Formula	Space group	Functional	Result
KCoScF6	P312, no. 149	r2SCAN+U	distance to the next valence band of its spin 0.00 eV; distance to the valence top of the other spin 0.92 eV
CuAlI2Br2	C2, no. 5	r2SCAN+rVV10	quadrupole coupling size (Al) 0.897 MHz; highest NQR line (Al) 0.246 MHz; field gradient Vzz (I) 40.2 ×10²¹ V/m²; field gradient's asymmetry (I) 0.78; quadrupole coupling size (I) 668 MHz; highest NQR line (I) 183 MHz
Ba8PN2	C2/m, no. 12	r2SCAN+rVV10	formation energy -0.56 eV per atom
BaCaLa2Ni	P4/mmm, no. 123	DFT-r2SCAN	resistivity times mean free path along worst axis 36.2 ×10⁻¹⁶ Ω m²
InV9S12	R-3, no. 148	r2SCAN shifted to the HSE06 gap	refractive index at 589 nm (across c) 3.45; refractive index at 589 nm (along c) 3.80
Ba2ZnAs2	P2_1/c, no. 14	r2SCAN+rVV10	field gradient Vzz (Zn) -15.5 ×10²¹ V/m²; field gradient's asymmetry (Zn) 0.14; quadrupole coupling size (Zn) 45.7 MHz; highest NQR line (Zn) 13.6 MHz
Sc4Ru2ZnSn	R-3m, no. 166	DFT-r2SCAN	electrons per atom (filled shells, Sc 3d) 1.9; band centre from the Fermi level (filled shells, Sc 3d) -2.01 eV; electrons per atom (filled shells, Ru 4d) 7.6; band centre from the Fermi level (filled shells, Ru 4d) -2.07 eV; electrons per atom (filled shells, Zn 3d) 9.9; band centre from the Fermi level (filled shells, Zn 3d) -7.47 eV
GdAl3(BO3)4	R32	DFT-r2SCAN	mean Bader charge (Gd) 2.24 e; mean Bader charge (Al) 2.61 e; mean Bader charge (B) 2.43 e; mean Bader charge (O) -1.65 e